1. 3C-carborundum, Ni_Si center, N↑ − N↓ equivalent to 0 μB at q = +2 and 1 μB at q = +1: r2SCAN (remark: such energies were too low in their lab check) vertical emission energy for radiative electron capture at charge state +2 1.50 eV, vertical photoionization energy for hole emission from charge state +2 0.22 eV
2. beta-trisilicon tetranitride, (C_Si + H_i) complex, total spin moment of 1 μB in the 0 charge state and 0 μB in the -1 charge state, with a metastable structure in the 0 charge state: HSE06 (remark: it has rearranged away from the named sites; one charge is never the lowest (negative U); such energies were too low in their lab check) vertical emission energy for radiative electron capture at charge state 0 3.06 eV, E_abs for electron photoemission to the conduction band from q = -1 (vertical) 4.89 eV, vertical emission energy for radiative hole capture at charge state -1 0.88 eV, vertical photoionization energy for hole emission from charge state 0 2.71 eV